First-principles data

With mBEEF, we obtain for a chlorine-for-oxygen substitution (ClO) (site 1 of 3) in rhombohedral TbAl3B4O12 (space group No. 155) (sublattice concentration 1/24) a total magnetization of the cell of 11 μB and a highest spin magnetic moment among all atomic sites of 5.379 μB. With LAK, we obtain for a scandium-for-barium substitution (ScBa) (20-fold site) in orthorhombic Ba2SiO4 (sublattice concentration 1/8) a total magnetization of the cell of 1 μB and a highest spin magnetic moment among all atomic sites of 0.532 μB. With HSE06 hybrid DFT, we obtain for Cl substituting for O (site 1 of 4) in Ba4Ru3O10 (space group Cmce) (1 in 20) a total magnetization of the cell of 7 μB and a highest spin magnetic moment among all atomic sites of 1.274 μB. With DFT (PBEsol), we obtain for neutral interstitial hydrogen (H(i)) in tetragonal Cs3MnH5 (space group No. 140) (supercell size: 36 atoms) a total magnetization of the cell of 19 μB and a highest spin magnetic moment among all atomic sites of 3.458 μB. Calculations on a sodium-for-chromium substitution (NaCr) in B1 CrN (sublattice concentration 1/16) with DFT-LDA (remark: not the ground state; doubtful) yield a total magnetization of the cell of 21.56 μB. Calculations on a cesium-for-barium substitution (CsBa) in monoclinic BaC2 (space group No. 15) (12.5% Cs doping) with r2SCAN+D3(BJ)-ATM yield a total magnetization of the cell of 0.997 μB and a highest spin magnetic moment among all atomic sites of 0.032 μB. With r2SCAN+rVV10, we obtain for Pb substituting for Al (site 1 of 2) in Ga2Al3N5 (space group I-4m2) (1 in 15) a total magnetization of the cell of 1 μB and a highest spin magnetic moment among all atomic sites of 0.170 μB. Calculations on Mo substituting for Sr in infinite-layer SrCuO2 (space group P4/mmm) (1 in 8) with r2SCAN meta-GGA (remark: doubtful) yield a total magnetization of the cell of 2.026 μB. With PBEsol+SOC, we obtain for a thallium-for-cadmium substitution (TlCd) in α-UCdO4 (sublattice concentration 1/4) (remark: doubtful: the moment doesn't fit the electron count, so bands are partly filled on this k-mesh) a total magnetization of the cell of 0.856 μB, a highest spin magnetic moment among all atomic sites of 0.280 μB and a max. abs. orbital moment on a single atom of 0.010 μB. Calculations on a lithium-for-palladium substitution (LiPd) in tetragonal PrPd2Si2 (space group No. 139) (25% Li doping) with PBEsol+SOC (remark: not the ground state) yield a total magnetization of the cell of 3.865 μB, a highest spin magnetic moment among all atomic sites of 1.807 μB and a max. abs. orbital moment on a single atom of 1.592 μB. Calculations on rhenium on the selenium site (site 1 of 2) in epsilon-InSe (space group P6̄m2, hexagonal) (1 in 16) with r2SCAN+rVV10 yield a total magnetization of the cell of 3 μB and a highest spin magnetic moment among all atomic sites of 2.523 μB. With DFT (PBEsol), we obtain for a sulfur-for-iodine substitution (SI) (4-fold site) in trigonal BaI2 (space group No. 157) (sublattice concentration 1/18) a total magnetization of the cell of 1 μB and a highest spin magnetic moment among all atomic sites of 0.291 μB. With DFT (PBEsol), we obtain for a silver-for-magnesium substitution (AgMg) in cubic Ba2MgH6 (space group No. 225) (sublattice concentration 1/8) (remark: doubtful: the moment doesn't fit the electron count, so bands are partly filled on this k-mesh) a total magnetization of the cell of 0.866 μB and a highest spin magnetic moment among all atomic sites of 0.200 μB. With r2SCAN meta-GGA, we obtain for a silicon-for-zinc substitution (SiZn) in wolframite-type ZnWO4 (sublattice concentration 1/4) a total magnetization of the cell of 2 μB and a highest spin magnetic moment among all atomic sites of 0.420 μB. With DFT (PBEsol), we obtain for a rhodium-for-iron substitution (RhFe) in trigonal K3NaFe2O8 (space group No. 164) (sublattice concentration 1/6) a total magnetization of the cell of 11 μB and a highest spin magnetic moment among all atomic sites of 1.225 μB. With DFT (PBEsol), we obtain for a fluorine-for-oxygen substitution (FO) (site 3 of 9) in monoclinic La3YSc2O9 (space group No. 8) (sublattice concentration 1/27) a total magnetization of the cell of 1 μB and a highest spin magnetic moment among all atomic sites of 0.043 μB.